First-principles data

Task: estimate the r2SCAN meta-GGA result for orthorhombic Mg6PdAu5 (Immm).
Answer: unscreened free-carrier plasma energy ħω_p 7.92 eV, minimum unscreened plasma energy over polarizations 7.69 eV, plasmonic quality factor −ε1/ε2 at 633 nm 1.8, solar absorptance αs (opaque) 16 %, daylight transmittance of a 10 nm film 26 % and width of the energy range where the principal components of Re ε differ in sign 0.00 eV

Q: What does r2SCAN meta-GGA give for tetragonal NbRu3Ga2 (P4/mmm)?
A: The unscreened free-carrier plasma energy ħω_p is 4.57 eV, the minimum unscreened plasma energy over polarizations is 4.04 eV, the lowest plasmon frequency is 21.47 eV, the solar absorptance αs (opaque) is 47 %, the daylight transmittance of a 10 nm film is 16 % and the width of the energy range where the principal components of Re ε differ in sign is 0.00 eV.

Task: estimate the r2SCAN meta-GGA result for orthorhombic EuAg5In (Pnma).
Answer: unscreened free-carrier plasma energy ħω_p 3.16 eV, minimum unscreened plasma energy over polarizations 2.73 eV, lowest plasmon frequency 8.65 eV, plasmonic quality factor −ε1/ε2 at 633 nm 1.0, solar absorptance αs (opaque) 28 % and daylight transmittance of a 10 nm film 31 %

Q: What does r2SCAN meta-GGA give for La6CoRh2Pt (R3)?
A: The unscreened free-carrier plasma energy ħω_p is 2.32 eV, the lowest plasmon frequency is 10.45 eV, the plasmonic quality factor −ε1/ε2 at 633 nm is 0.02, the solar absorptance αs (opaque) is 44 %, the daylight transmittance of a 10 nm film is 25 % and the width of the energy range where the principal components of Re ε differ in sign is 0.00 eV.